Simulation summary

crystal & symmetry & theory & e-ph-limited resistivity at 300 K, minimised over current direction [uOhm cm] & ratio of the largest to the smallest principal resistivity & resistivity due to phonon scattering at 77 K, calculated with Ziman's formula [uOhm cm] & phonon-limited temperature coefficient of resistivity α (300 K) [% per K] & Drude transport lifetime τ$_{tr}$ at T = 300 K [fs] & DFT-PBEsol intraband plasma frequency [eV] \\
\hline
Zr$_5$In$_3$B & P6$_3$/mcm & DFT-PBEsol & 34.35 & 4.91 & 13.61 & 0.354 & 6.7 & 3.16 \\